First-principles data

bixbyite indium(III) oxide (Ia-3), Fe_{In}, charge +2, spin 3/2, on the In site with 6 O at a mean 2.18 Å, about S6 symmetry, nucleus: In with 6 O at 2.13 to 2.23 Å, 6.35 Å from the atom with the most spin, mean of 6 alike
functional: HSE06
remark: the isotropic part lacks core polarization
smallest-magnitude principal value of the ¹¹⁵In hyperfine tensor: 0.91 MHz
intermediate-magnitude principal value of the ¹¹⁵In hyperfine tensor: 0.95 MHz
largest-magnitude principal component of the indium-115 hyperfine interaction: 1.15 MHz

InGaZnO4 (IGZO) (P2/m), Pt_{Ga}, Ga and Zn ordered in rows, charge 0, spin 1/2, about Cs symmetry, nucleus: In with 6 O at 2.14 to 2.23 Å, 3.64 Å from the atom with the most spin, mean of 2 alike
functional: HSE06
remark: the isotropic part lacks core polarization
smallest-magnitude principal value of the ¹¹⁵In hyperfine tensor: -3.03 MHz
intermediate-magnitude principal value of the ¹¹⁵In hyperfine tensor: -3.77 MHz
largest-magnitude principal component of the indium-115 hyperfine interaction: -3.91 MHz